Task: estimate the r²SCAN result for Cu substituting for Ti at the Σ5 (210)[001] symmetric tilt grain boundary in rock-salt TiN (substituting for Ti 0.5 Å from the boundary plane, one solute atom per 0.80 nm²) (remark: not checked against measurements).
Answer: solute binding energy relative to a substitutional site in bulk TiN, negative if bound -0.51 eV